Calculated properties

[r2SCAN] a Σ7(123) grain boundary in Mo: grain boundary energy (GBE) = 2.02 J/m², excess free volume = 0.261 Å
[r2SCAN] Al for Si in plane 2 (site 3, with 4 Si as neighbours) at a contact of amorphous Ni0.50Si0.50 on Si, sample 4: volume increase due to the dopant = 0.935 Å^3, residual energy following removal of the dopant impurity = 0.0012 eV, magnitude of the irreversible volume change left after dopant removal = 0.029 Å^3
[LDA (CP2K, on a learned potential's structure)] W Σ13(510) GB with interstitial B (site 1) and substitutional Si (expanded site): specific resistance γR = 1.191 fΩ m²
[HSE06 (VASP, on relaxed structures, arrangements: 3, cutoff ev: 600, fock grid: Normal, force limit: 0.015)] hydrogen atom moving along the P–Si⁴⁺–CH₂ linkage, with phosphorus in place of one oxygen atom and CH₂ in place of another, in model E of amorphous SiO₂ (around site 31, Si–O–Si bond angles of 120° and 120°): formation energy with the atom's chemical potential taken in crystalline Si = -2.91 eV
[HSE06 + spin-orbit coupling] substitutional Ga on Si site 1 (2 Ge and 2 Si neighbors) in layer 2 of the a-Ti₀.₃₃(Si,Ge)0.67/Si₀.₅Ge₀.₅ interface (sample 3): energy change on segregation from the bulk = -0.24 eV, electron barrier height shift = 0.497 eV
[HSE06 (our DFT code, free layers: 2, k points: 12, layers: 4)] O/Ir(1 ML)/Rh/Ir(111) system subjected to -3% strain: O adsorption energy at 1/4 ML coverage = -1.58 eV, adsorbate-induced work function change at 1/4 ML = 0.40 eV
[HSE06 (CP2K, on relaxed structures, arrangements: 3, auxiliary basis: admm-tz2p)] B diffusion step along Si⁰–Si²⁺–O for entry 34 of Si(001)–SiO₂ interface model A (Si–Si separation of 2.38 Å, Si–O–Si angle of 142 degrees): net energy change on hopping = -0.490 eV
[r²SCAN (CP2K, on a learned potential's structure, mesh ang: 28, transmission mesh ang: 130)] Ru (10-13) GB with C interstitials at sites 1 and 3: specific resistance γR = 0.621 fΩ m²
[LDA (CP2K, on a learned potential's structure, grid ry: 600, mesh ang: 28, transmission mesh ang: 130)] a (20-21) grain boundary in Ru with O in hole 1: specific resistance γR = 0.793 fΩ m²
[r²SCAN (our DFT code, on a learned potential's structure, transmission mesh ang: 130)] Cu Σ11(113) GB in a 2× supercell with a loose-site vacancy and S substituting for Cu at the tight site: specific resistance γR = 0.885 fΩ m²
[PET-MAD (a learned potential)] Ru grain boundary on (10-13) with interstitial hole 1 occupied by S: average segregation energy per defect = -0.27 eV, grain boundary energy (GBE) = 0.43 J/m², excess free volume = 0.461 Å
[r2SCAN] N-decorated Σ11(113) boundary in Ir (interstitial position 3): average segregation energy per defect = -1.25 eV, excess free volume = 0.742 Å